compound & space group & system & functional & remark & result \\
\hline
the gas-phase reaction Hf(NMe2) → Hf + NMe2 & - & - & PBE0-D3(BJ) & - & d(Hf-N) to the leaving ligand in the reactant 1.968 Å; total Wiberg-Mayer bond index to the leaving ligand 1.21; relaxed force constant of the cleaved bond, before cleavage 371 N/m; Bader charge of the leaving ligand in the reactant -0.55 e; electronic bond dissociation energy without fragment relaxation 380 kJ mol⁻¹ \\
interstitial F at the metastable form of the coincidence interface of Al3Sc(111) with N-terminated wurtzite AlN(000-1) & - & one solute atom per 1.16 nm², with AlN strained 3.2% and 3.2% to fit a 4:13 surface-cell match at 13.9° rotation & r²SCAN & this method missed its lab check; an idealized interface, with no sites tried inside the AlN; the clean interface may be only metastable; the conductor would break within itself first; the fracture surfaces are metastable & Rice-Wang ΔW_sep per solute, solute retained on the cleaved Al3Sc surface (< 0 embrittling) -1.57 eV; areal change in work of separation caused by the solute (negative if embrittling), solute on the Al3Sc fracture surface -0.22 J/m2 \\
3C-SiC & F-43m & Cr on Si's site, neutral, 2 unpaired electrons & r2SCAN + T-matrix and Boltzmann transport & this method missed its lab check; leaves out scattering by the defect's spin or reorientation; may not be converged in the phonon mesh & defect concentration for a 10% reduction in lattice thermal conductivity at 300 K 6.7e+18 cm⁻³; defect concentration for a 50% reduction in lattice thermal conductivity at 300 K 1.6e+20 cm⁻³ \\
Mo(110) (clean surface) & - & Br atom (bonded to 3 Mo of the surface) of reacted HBr (split into Br (on Mo) and H (on Mo)), θ = 0.89 nm⁻² & RPBE ΔSCF on r2SCAN+rVV10 geometries & not checked against measurements; other products may be lower & chemical shift of the bromine 3d5/2 binding energy relative to bromine bonded to hydrogen in HBr vapour, corrected by adding the work function of the adsorbate-free surface -3.15 eV \\
single Ir atom on suspended monolayer h-BN with a six-atom nanopore (one ring missing), 6 rim atoms each saturated by one H & - & adsorption geometry, 72-atom sheet under periodic boundary conditions & r2SCAN+rVV10 & - & E_HOMO − E_vac (atom side) -4.84 eV; absolute LUMO level on the vacuum scale, atom side -3.82 eV \\
the aqueous cleavage of the Zn-O bond of Zn(OH)(H2O)2-OSn(OH)3 (a cluster model of an oxide of In, Ga, Zn or Sn, such as IGZO or ITO) by F⁻ & - & 3 further explicit waters, etchant at 1 mol/L, a path on which the metal first binds the new group & ωB97M-V/SMD//B3LYP-D4 & this method missed its lab check; includes the metal's uptake of water; the metal may hold too few waters; forms with a further bridge, which can be much lower, were left out & free energy of the pre-reaction complex with respect to the isolated reactants at 25 °C -64.4 kJ mol⁻¹; first transition-state free energy referenced to the reactants at infinite separation (zinc–fluorine bond formation, 25 °C) -42.6 kJ mol⁻¹; Gibbs free energy of the intermediate (bond intact, new non-water ligand on the metal) relative to the separated reactants at 25 °C -97.7 kJ mol⁻¹; Gibbs free energy change ΔG on going from the separated reactants to the second TS (Zn–O scission) at 25 °C -59.2 kJ mol⁻¹; Gibbs free energy of the product complex relative to the separated reactants at 25 °C -76.2 kJ mol⁻¹ \\
amorphous mixed oxide of indium, gallium and zinc in the atomic proportions 2:3:1 & - & O atom (bonded to 2 Ga and 1 Zn; 3.97 Å from the defect) at interstitial H (charge +1; as a hydroxyl; nearest metals Ga at 2.4 Å, Ga at 2.5 Å, Ga at 2.8 Å, Ga at 2.8 Å and In at 3.2 Å) & r²SCAN & such values missed their lab check; a learned potential made the glass & ¹⁷O quadrupolar coupling constant C_Q 3.84 MHz; asymmetry parameter of the nuclear quadrupole interaction 0.47 \\
AB-type thermal ALD of Rh on Rh(111) (A = Rh(CO)2(EtCp), B = N2H4) & - & doses: 10 Pa for 2 s then 100 Pa for 10 s, with 5 s purges & a mean-field microkinetic model on rev-vdW-DF2 (worse than guessing on published processes) & this model missed its lab check; the model has no sink for the precursor's carbon, so any that stays limits growth; no growth of Rh, with solid C favoured; that may be false, as this functional puts deposition too far uphill & net GPC (Rh, 100 °C) 0.00 atoms/nm²; net GPC (Rh, 200 °C) 0.053 atoms/nm²; net GPC (Rh, 300 °C) 0.087 atoms/nm² \\
low-density amorphous structure of InGaZnO4 at 5.53 grams per cubic centimetre & - & O atom (bonded to 1 In, 1 Ga and 2 Zn; 3.21 Å from the defect) at an O vacancy (charge +2; the missing O was bonded to 2 In, 1 Ga and 1 Zn; nearest metals Ga at 2.2 Å, In at 2.3 Å, In at 2.6 Å, Zn at 3.7 Å and Zn at 3.7 Å) & HSE06 on r2SCAN geometries & such values missed their lab check; a learned potential made the glass; includes a lasting rearrangement of the glass & ¹⁷O quadrupolar coupling constant C_Q -3.98 MHz \\
wz-AlN:Sc (41.7 at.% of cations) with Sc in unbroken [0001] columns & - & Al28Sc20N48 supercell, cell relaxed to zero stress, no domain walls & r2SCAN+rVV10 & - & piezoelectric charge coefficient (d33) 34.1 pm/V; piezoelectric charge coefficient (d31) -11.8 pm/V; piezoelectric charge coefficient (d15) -2.0 pm/V; effective d33,f of a film clamped by its substrate, along c 16.41 pm/V \\
non-crystalline SiO2 carrying 4.1 Si-CH3 terminations per nm² of surface & - & N atom (bonded to 3 C; one of 2 alike) of intact adsorbed 1,3-dimethylimidazol-2-ylidene, θ = 0.69 nm⁻² & r2SCAN ΔSCF on r2SCAN+rVV10 geometries & its lab check passed, but had no case like this; one small patch, and a learned potential made the glass & N 1s core-level binding energy (CLBE, from the surface's pre-adsorption vacuum level, aligned to one measured peak) 406.55 eV \\
fcc Al(111) capped with a thin melt-quenched SiO2 layer & - & layer atom density 38 per nm², sample mean (N = 2), simulation cell area 111 Å² & r2SCAN + Boltzmann transport & this method missed its lab check; a learned potential made the layer & 1 - p (0 for a specular surface) 0.888; slope of film resistivity versus inverse thickness per surface, thick-film limit 8.41 μΩ cm nm \\